Simulation summary

We ran HSE06@PBE on ordered Ba0.5Sr0.5ZrO3 (P4/mmm) (-1.6% biaxial strain in the (110) plane) and found that its computed bandgap energy is 4.99 eV. We ran HSE06@PBE on wolframite-type InNbO4 (+5.4% shear strain between [001] and [010]) and found that its computed bandgap energy is 4.93 eV. When t-HfO2 is calculated with PBE0@PBE, the computed bandgap energy is 7.24 eV. When HfO2 (phase not stated) is measured, the band gap is 5.6 eV. We ran GW (G₀W₀@PBE) on CSi (Amm2) and found that its computed bandgap energy is 0.96 eV. Experimentally, CSi (4H, P63mc) has a band gap of 3.2 eV (298 K). We ran r2SCAN on As2BiMg3P (P-6m2) and found that its computed bandgap energy is 0.00 eV. When AlCGaO (P3m1) (+3.6% uniaxial strain along [0001]) is calculated with LAK, the computed bandgap energy is 0.00 eV. We ran LAK on In3Pd (Pm-3m) and found that its computed bandgap energy is 0.00 eV. We ran PBE on Hf2TaNbC4 (C2/m) (+3% biaxial strain in the (001) plane) and found that its computed bandgap energy is 0.00 eV. When SC16 AlAs is calculated with r2SCAN, the computed bandgap energy is 0.80 eV. Measurements on AlAs (F-43m) find a band gap of 2.13 eV (indirect). When As4Ca3I4P2 (P3m1) is calculated with PBE, the computed bandgap energy is 0.00 eV. When BaO3Ti (Amm2) (-2.4% uniaxial strain along [100]) is calculated with HSE06, the computed bandgap energy is 4.08 eV. In experiments on BaO3Ti (perovskite), the band gap is 3.2 eV (approximate, undoped). When HfSnS4 (P-3m1) (+2.4% biaxial strain in the (0001) plane) is calculated with GW (G₀W₀@PBE), the computed bandgap energy is 1.81 eV. We ran AM05 on SrTi2HfO6 (P4/mmm) and found that its computed bandgap energy is 0.00 eV. We ran PBEsol+D3(BJ) on LiNa2Se3 (Cmcm) (on the lattice of Na2LiS3) and found that its computed bandgap energy is 0.00 eV. When AuMg2Ni (P4/mmm) (+1% biaxial strain in the (110) plane) is calculated with revPBE, the computed bandgap energy is 0.00 eV. When rutile-type F2Mn is calculated with LDA, the computed bandgap energy is 1.65 eV. In the lab, it shows a band gap of 9.0 eV (rutile).